Simulation summary

Formula  System  Functional  Remark  log10 of the ZPE-corrected reverse rate constant in s⁻¹ at 125 °C  log10 of the ZPE-corrected reverse rate constant in s⁻¹ at 400 °C
Si dangling bond back-bonded to two Si and one O near the SiO2/Si(001) interface  1.2 Å into the Si from interface 1, total charge 0, reaction: Si-H + HF → Si-F + H2  r2SCAN+rVV10 + transition-state theory with a kT/h prefactor  one path at one site in one model; not checked against measurements  -17.6  -4.9
SiO2 layer on Si0.75Ge0.25(001) strained to match silicon in-plane  Si dangling bond (backed by two Si and one Ge, a model of the Pb1 centre) near the interface, 1.0 Å into the Si0.75Ge0.25 from interface 1, total charge 0, reaction: Si-H + HF → Si-F + H2  HSE06 + transition-state theory with a kT/h prefactor  one path at one site in one model; the products have a lower arrangement; not checked against measurements  -5.9  2.0
three-coordinated Si dangling-bond site (all three neighbours Si) near the interface of HfO2/SiO2 on a Si(001) substrate  0.6 Å into the Si from interface 4, the lower (001) face of Si against SiO2, total charge 0, reaction: Si• + HF → Si-F + H  r2SCAN + transition-state theory with a kT/h prefactor  one path at one site in one model; the released atom ends up bonded, not free; not checked against measurements  -3.7  3.3